With harmonic transition-state theory on RPBE//rev-vdW-DF2, we obtain for the decomposition of surface-bound CH2C(CH)OH to surface-bound CH2C(CH)O and hydrogen adatom on Ru(0001) a log10 of the rate constant of the forward reaction in s⁻¹ at 200 °C of 6.2, a log10 of the rate constant of the forward reaction in s⁻¹ at 300 °C of 7.4, a log10 of the rate constant of the forward reaction in s⁻¹ at 400 °C of 8.2 and a log10 of the reverse rate constant in s⁻¹ at 300 °C, per site at unit coverages of 5.4.